formula & space group & theory & remark & formation energy referenced to the C2/m phases of Pb2SeTe and Pb2SeS [meV atom⁻¹] \\
\hline
Pb4Se2TeS & Cm & optB86b-vdW & doubtful: it includes the strain energy of another functional's geometry & 6.291 \\